DFT results

* Rb3CrTe4 [I-43m], -1% biaxial strain in the (001) plane: GGA-PBEsol calculated band gap 0.00 eV
* Ti4MgCaO10 [Amm2, #38], [001] axis strained by +1%, remaining dimensions unchanged: HSE mean distance to the nearest neighbour 1.835 Å, shortest distance from O to its first shell of neighbours 1.653 Å, longest distance from O to its first shell of neighbours 2.149 Å
* C3H3BrN2O3 [P2_1/m, #11], -0.5% (001) biaxial strain: HISS electron effective mass 3.66 electron masses
* BaGe2 [P6/mmm, #191]: PBEsol+SOC formation energy -0.54 eV per atom